1. stannite Cu2CdSnS4 (I-42m): r2SCAN E_f -0.53 eV/atom
2. orthorhombic EuICl (Pnma): r2SCAN+rVV10 E_f -2.38 eV/atom
3. Cs2AgH3 (P21/c): r2SCAN E_f -0.19 eV/atom
4. tetragonal MgZn4Te5 (I-4): r2SCAN+rVV10 E_f -0.62 eV/atom
5. monoclinic Cr(BF4)F (C2): r2SCAN+rVV10 E_f -2.93 eV/atom
6. hexagonal LaRh2In3 (P6/mmm): r2SCAN E_f -0.56 eV/atom
7. Ni2Si7P7 (C2): PBE E_f -0.23 eV/atom
8. tetragonal Fe5Al8 (I4/mmm): r2SCAN E_f -0.16 eV/atom
9. CsMgP (P4/nmm): PBE E_f -0.64 eV/atom
10. tetragonal Ba5Re2N8 (P-4): PBE E_f -0.69 eV/atom
11. V4C3H2 (R-3m): r2SCAN E_f -0.50 eV/atom
12. FeB-type HfSi: r2SCAN E_f -0.86 eV/atom [experimental value: formation enthalpy = -142.26 kJ/mol, or -0.73719 eV/atom]
13. orthorhombic K2NiAs2 (Cmcm): r2SCAN E_f -0.53 eV/atom
14. monoclinic HgSO4 (C2): r2SCANh E_f -1.10 eV/atom [experimental value: HgSO4 (orthorhombic, Pmn21): formation enthalpy = -704 kJ/mol]
15. W2ReB (Pnma): r2SCAN E_f -0.15 eV/atom
16. SrCr2Se4 (Imma): r2SCAN E_f -1.19 eV/atom
17. orthorhombic Fe3Se4 (Pmm2): r2SCAN E_f -0.34 eV/atom [experimental value: Fe3Se4 (C2/m): formation enthalpy = -212.2 kJ/mol]
18. monoclinic Nb3N5 (C2/m): r2SCAN E_f -1.00 eV/atom
19. monoclinic Sm2O3: PBEsol E_f -3.47 eV/atom [experimental value: formation enthalpy = -1823.6 kJ/mol (monoclinic, 298 K)]
20. cubic MoSCl (F-43m): r2SCAN E_f -1.10 eV/atom
21. cubic ZnNi3O4 (Pm-3m): r2SCAN E_f -1.25 eV/atom
22. YPtGa2 (P63/mmc): r2SCAN E_f -0.97 eV/atom
23. trigonal TlAlAs2O6 (P312): r2SCAN+rVV10 E_f -1.81 eV/atom
24. Tl2HgSnS4 (I-42m): r2SCAN E_f -0.43 eV/atom